Computed values

PBE predicts that PtNiSe2 (P-3m1) (constrained to the ZnPtSe2 lattice) has a density of states within about 0.2 eV of the Fermi energy of 0.838 states/eV per atom and a mean Fermi velocity ⟨vF⟩ of 3.965 10⁵ m/s.

LDA gives Al2Ta3C3Si2 (R3m) (under biaxial strain of +0.75% in the (10-10) plane) a density of states within about 0.2 eV of the Fermi energy of 0.231 states/eV per atom.